Calculated properties

cobalt (P63/mmc, no. 194), in shear on (11-22) along [11-2-3], other stresses relaxed by PBEsol → lowest phonon frequency at 10.5% shear strain (small-supercell wavevectors, translational modes excluded, negative if imaginary) 3.31 THz
BAs (F-43m), under a constant hydrostatic pressure of 8 GPa, in tension along [100], other stresses relaxed, stress and strain counted from the hydrostatic state by r2SCAN → frequency of the softest non-translational phonon mode in a small supercell under 27.5% tensile strain (negative values denote imaginary modes) 3.59 THz